Calculated properties

[DFT (r2SCAN)] HfTiGe2Si2 (C2): ⟨dNN⟩ (Hf site, 10-fold coordination) = 2.793 Å
[DFT (r2SCAN)] monoclinic HfMoGe₄ (C2/m): ⟨dNN⟩ (Hf site, 10-fold coordination) = 2.843 Å